{"formula": "VN", "sg": "P63/mmc", "case": "P = 9 GPa", "xc": "DFT-LDA", "remark": "doubtful: it includes the strain energy of another functional's geometry", "H − H_B1 [meV atom⁻¹]": -75.67}
{"formula": "BiCd3NAs2", "sg": "P-6m2", "case": "P = 3 GPa", "xc": "r²SCAN", "D(E) averaged from about 0.2 eV below to about 0.2 eV above E_F [states/eV per atom]": 0.157}
{"formula": "Zr6AlSb", "sg": "C2/m", "case": "-2% biaxial strain in the (001) plane", "xc": "SevenNet-l3i5 (machine-learned potential)", "cell volume per atom [Å³ per atom]": 22}
{"formula": "GaScIn2O6", "sg": "R3", "case": "-2.4% axial strain in the [11-20] direction", "xc": "GGA-PBE", "mean strain normal to the load axis [%]": 0.854}